Simulation summary

| crystal | symmetry | case | functional | remark | result |
|---|---|---|---|---|---|
| Hf$_{3}$Zr$_{2}$S$_{2}$Se$_{8}$ | #8 | - | MACE-MPA-0+D3(BJ) (machine-learned potential) | - | volume 23.6 Å³/atom |
| FeSeS | #14 | (010) face, 13.8 Å film | HSE06 hybrid DFT | doubtful: the k-points may have missed a band edge, or a crossing of bands | computed band gap 1.69 eV |
| Sc$_{2}$RuSn | #123 | - | DFT-LDA | doubtful | density of states within about 0.2 eV of the Fermi level 0.349 states/eV per atom |
| ScHfIr$_{2}$ | #65 | - | HSE06 hybrid DFT | - | volume 17.0 Å³/atom |